Computed values

H interstitial defect in the vicinity of the orthorhombic Hf0.5Zr0.5O2(100)/a-SiO2 interface, 4.1 Å into the orthorhombic Hf0.5Zr0.5O2 from interface 2, bonded to 1 O at charge +1, bonded to 1 Hf + 2 Zr at charge -1 by r²SCAN (remark: one site in one model; one charge is only metastable; the H stays a proton, with its electrons on the stack's own atoms; its depth differs with its charge; the same calculation in HSE06 missed its lab check) → transition level above valence band of orthorhombic Hf0.5Zr0.5O2 (+1/0) 4.97 eV
V_O near the interface of orthorhombic Hf0.5Zr0.5O2 with its (100) face on amorphous Al2O3, z = 0.0 Å into a-Al2O3 (z = 0 at interface 1), bonding neighbors: 2 Al, 1 Hf, 1 Zr by HSE06 (remark: one site in one model; a lower structure may be missing; this method missed its lab check) → transition level above valence band of orthorhombic Hf0.5Zr0.5O2 (+2/+1) 4.23 eV, transition level below conduction band of orthorhombic Hf0.5Zr0.5O2 (+2/+1) 1.34 eV, transition level above valence band of amorphous Al2O3 (+2/+1) 3.89 eV, transition level below conduction band of amorphous Al2O3 (+2/+1) 1.55 eV